{"formula": "TS1 for Al–O cleavage by HF in the Al₂O₃ cluster model AlF₂(H₂O)-OAl(OH)₂(H₂O) in aqueous solution", "case": "3 further explicit waters, etchant at 1 mol/L, a path on which the metal first binds the new group; at this point: Al-F forms", "xc": "B3LYP-D4/C-PCM", "internuclear distance of the scissile Al–O bond to the leaving group [Å]": 1.798, "modulus of the imaginary frequency ωi [cm⁻¹]": 124, "forming Al–F bond distance [Å]": 2.664, "bond angle between the attacking and departing groups [degrees]": 80}
{"formula": "H in place of one Cu atom in the top plane of the Cu(100) surface", "case": "H sits at the side of the vacancy, whose formation is included", "xc": "rev-vdW-DF2", "signed vertical distance of H above the clean slab's top atoms [Å]": 0.67, "off-centre displacement of the hydrogen atom [Å]": 2.18, "distance between H and the closest Cu atom [Å]": 1.69, "AIM atomic charge q_H [e]": -0.27, "greatest distance moved by a host atom [Å]": 0.11}
{"formula": "4H-SiC", "sg": "P63mc", "case": "F on C's site next to vanadium (V, which isn't a vacancy) on Si's site, 4H polytype, charge +1, spin 3/2, on the hexagonal site of C and the quasi-cubic site of Si, about C1 symmetry, nucleus: C with 3 Si at 1.85 to 1.86 Å and 1 V at 2.03 Å, 2.03 Å from the atom with the most spin", "xc": "r²SCAN on HSE06 geometries", "remark": "this charge is never the stable one; a state with opposed spins is lower; the ground state is unsure", "∫(ρ↑ − ρ↓) dV over the atom's Voronoi cell [electrons]": -0.009}
{"formula": "amorphous In-Ga-Zn-O (In:Ga:Zn = 3:1:2)", "case": "O atom (bonded to 1 In and 3 Zn; 3.90 Å from the defect) at interstitial H (charge -1; as a hydroxyl; nearest metals Ga at 2.3 Å, Zn at 2.6 Å, In at 2.7 Å, Ga at 2.8 Å and In at 2.8 Å)", "xc": "HSE06 on r²SCAN geometries", "remark": "such values missed their lab check; a learned potential made the glass; it may ionize in a larger cell; metals trap two of the electrons, and in HSE06 such forms are almost never as stable as charge +1", "¹⁷O C_Q [MHz]": 1.79}
{"formula": "α-Ga₂O₃", "case": "Cu(Ga) defect, neutral defect with 2 unpaired electrons, concentration 1 × 10²⁰ cm⁻³", "xc": "HSE06 (partly with r²SCAN force constants) + T-matrix and Boltzmann transport", "remark": "the same calculation in r2SCAN missed its lab check; leaves out scattering by the defect's spin or reorientation", "mode-averaged phonon-defect scattering rate at 1.5 THz with only the interatomic force constants (IFCs) perturbed [ns⁻¹]": 0.13, "mode-averaged phonon-defect scattering rate at 2 THz with only the interatomic force constants (IFCs) perturbed [ns⁻¹]": 0.47, "mode-averaged phonon-defect scattering rate at 3 THz with only the interatomic force constants (IFCs) perturbed [ns⁻¹]": 2.9, "mode-averaged phonon-defect scattering rate at 4 THz with only the interatomic force constants (IFCs) perturbed [ns⁻¹]": 13, "mode-averaged phonon-defect scattering rate at 6 THz with only the interatomic force constants (IFCs) perturbed [ns⁻¹]": 13, "mode-averaged phonon-defect scattering rate at 8 THz with only the interatomic force constants (IFCs) perturbed [ns⁻¹]": 12}
{"formula": "hydroxylated MgO(111) surface with 13.1 bridging OH groups per nm²", "case": "F atom (bonded to W; one of 6 alike) of intact adsorbed WF6, 1.09 nm⁻² coverage", "xc": "r²SCAN on r²SCAN+rVV10 geometries", "remark": "at best metastable, as a reacted form is lower; a bond of the surface opens", "ground-state q_Bader(F) [e]": -0.60, "range (max − min) of F 1s shifts over like atoms in the initial-state approximation [eV]": 0.16}
{"formula": "pristine (111) facet of Ir", "case": "ordered monolayer of the phosphonic acid C10H6F17O3P (R-PO(OH)2 → RPO3H* + ½ H2, R = 1H,1H,2H,2H-perfluorodecyl), packing density 2.24 molecules/nm², 1 per supercell", "xc": "r²SCAN+rVV10 on rev-vdW-DF2 geometries", "remark": "this kind of calculation missed its lab check; such changes were mostly too negative", "work function change upon coating [eV]": -0.89}
{"formula": "hydroxylated α-cristobalite SiO₂(101) (single silanols, 4.9 OH/nm²)", "case": "band of the Si-O stretch of OH bonded to Si (mixed with the bend of OH bonded to Si; motion of the slab's own bonds; the lower in wavenumber of 2 such; 2 modes per cell) at the reacting site after the step O-HfBr3* + H2O → O-HfBr2(OH)* + HBr (earlier: HfBr4 binds at O-H and loses Br as HBr), supercell cross-section 1.6 nm²", "xc": "DFT-PBEsol", "remark": "such values missed their lab check in r2SCAN+rVV10; the product may have lower forms", "intensity-weighted mean harmonic frequency [cm⁻¹]": 887}